Computed values

According to r²SCAN+rVV10, Fddd TiGe2(111) on Pm-3m UO3(110) (remark: this method failed a lab check: work of separation) has an interface separation energy of 0.82 J/m².
According to r²SCAN+rVV10, P42/n Zr3Ge(100) on Pm-3m TiIr3(100) has an interface separation energy of 5.25 J/m², a shortest interatomic distance across the interface of 2.47 Å and a ΔΦ (Zr3Ge relative to TiIr3) of -1.54 eV.
At the r²SCAN+rVV10 level, iridium(111)/diamond-structured carbon(110) (remark: this method failed its lab check) shows a work of interfacial separation per unit area of 4.79 J/m², an adhesion work (no more than twice the surface energy of the metal) of 4.79 J/m² and a θc of 50 °.
According to r²SCAN+rVV10, antimony(0001)/PtCoO2(01−12) (remark: this method failed its lab check) has a work of interfacial separation per unit area of 0.87 J/m² and a θc of 0 °.
At the r²SCAN+rVV10 level, the cubic nickel disilicide (111)/tetragonal Ca4As2O(001) interface (remark: this method failed a lab check: work of separation) shows an interface separation energy of 1.01 J/m².
At the r²SCAN+rVV10 level, the tetragonal tantalum dioxide (110)/tetragonal Sr3Ti2O7(001) interface (remark: this method failed a lab check: work of separation) shows an interface separation energy of 1.24 J/m².
According to r²SCAN+rVV10, Pm-3m NdHg(110) on Pnma BaCu2Se2(001) (remark: this method failed a lab check: work of separation) has an interface separation energy of 2.20 J/m².
At the r²SCAN+rVV10 level, the cubic Co2MnSi(110)/orthorhombic potassium niobate (010) interface (remark: this method failed a lab check: work of separation) shows an interface separation energy of 1.13 J/m².
At the r²SCAN+rVV10 level, I4/mmm ZrAl3(101) on P63/mmc Nb2AlC(0001) shows an interface separation energy of 3.97 J/m², a shortest interatomic distance across the interface of 2.58 Å and a ΔΦ (ZrAl3 relative to Nb2AlC) of -0.44 eV.
At the r²SCAN+rVV10 level, the orthorhombic aluminum tantalate (010)/tetragonal HgCdTe2(001) [zincblende (100)] interface shows an interface separation energy of 0.47 J/m², a shortest interatomic distance across the interface of 2.60 Å and a dipole-induced potential shift at the interface of 0.71 eV.
At the r²SCAN+rVV10 level, P42/nmc HfO2(100) on P2/c YTaO4(001) shows an interface separation energy of 2.08 J/m², a shortest interatomic distance across the interface of 1.91 Å and a dipole-induced potential shift at the interface of -1.15 eV.
At the r²SCAN+rVV10 level, the cubic gadolinium stannate (110)/cubic calcium fluoride (110) interface shows an interface separation energy of 1.13 J/m², a shortest interatomic distance across the interface of 2.18 Å and a dipole-induced potential shift at the interface of 0.68 eV.
According to r²SCAN+rVV10, the hexagonal tantalum disilicide (0001)/hexagonal cobalt(0001) interface has an interface separation energy of 4.42 J/m², a shortest interatomic distance across the interface of 2.25 Å and a ΔΦ (TaSi2 relative to Co) of -0.72 eV.
According to r²SCAN+rVV10, the cubic lead selenide (110)/trigonal silica(01-11) interface has an interface separation energy of 0.26 J/m², a shortest interatomic distance across the interface of 2.13 Å and a dipole-induced potential shift at the interface of -0.93 eV.
According to r²SCAN+rVV10, the monoclinic Nb2Se(001)/tetragonal Mo3B2(100) interface has an interface separation energy of 2.39 J/m², a shortest interatomic distance across the interface of 2.33 Å and a ΔΦ (Nb2Se relative to Mo3B2) of -0.93 eV.
At the r²SCAN+rVV10 level, the tetragonal Zr3GeO8(001)/tetragonal hafnium oxide (001) interface shows an interface separation energy of 3.36 J/m², a shortest interatomic distance across the interface of 2.13 Å and a dipole-induced potential shift at the interface of -0.43 eV.
According to r²SCAN+rVV10, the tetragonal zinc phosphide (001)/cubic cadmium sulfide (100) interface has an interface separation energy of 1.50 J/m², a shortest interatomic distance across the interface of 2.29 Å and a dipole-induced potential shift at the interface of -1.75 eV.
At the r²SCAN+rVV10 level, Cu3Au(111)/Zr-ended zirconium diboride (0001) shows a work of interfacial separation per unit area of 4.02 J/m², an adhesion work (no more than twice the surface energy of the metal) of 3.26 J/m², a θc of 0 ° and an interfacial separation of 2.40 Å.
According to r²SCAN+rVV10, the rhombohedral KLaO2(10-14)/monoclinic hafnium triselenide (001) interface has an interface separation energy of 0.35 J/m², a shortest interatomic distance across the interface of 3.40 Å and a dipole-induced potential shift at the interface of -0.92 eV.
According to r²SCAN+rVV10, the monoclinic tin niobate (100)/cubic rubidium oxide (111) interface has an interface separation energy of 1.18 J/m², a shortest interatomic distance across the interface of 1.99 Å and a dipole-induced potential shift at the interface of 2.63 eV.
According to r²SCAN+rVV10, the hexagonal zinc(0001)/hexagonal zirconium(0001) interface has an interface separation energy of 2.96 J/m², a shortest interatomic distance across the interface of 2.67 Å and a ΔΦ (Zn relative to Zr) of -0.05 eV.
According to r²SCAN+rVV10, F-43m LiZnN(110) on F-43m CdSe(110) has an interface separation energy of 0.93 J/m², a shortest interatomic distance across the interface of 2.22 Å and a dipole-induced potential shift at the interface of -1.15 eV.
At the r²SCAN+rVV10 level, the hexagonal Ba4Ta2O9(0001)/rhombohedral bismuth selenide (0001) interface shows an interface separation energy of 0.23 J/m², a shortest interatomic distance across the interface of 3.30 Å and a dipole-induced potential shift at the interface of -1.12 eV.
At the r²SCAN+rVV10 level, the tetragonal iron platinum (100)/cubic lanthanum zirconate (110) interface (remark: this method failed a lab check: work of separation) shows an interface separation energy of 1.10 J/m².